Task: estimate the WC result for ordered Y2Se0.5S2.5 (space group Cm) (remark: doubtful: it includes the strain energy of another functional's geometry).
Answer: ΔE_mix vs. C2/m Y2Se3 and C2/m Y2S3 -1.893 meV atom⁻¹